Crystal; Space group; Theory; D(E) averaged from about 0.4 eV below to about 0.4 eV above EF [states/eV per atom]; E_mix (ref. GeIn2Te4 and SnIn2Te4, both R-3m) [meV/atom]
SnGeIn4Te8; P2/m; rev-vdW-DF2; 0.345; 0.365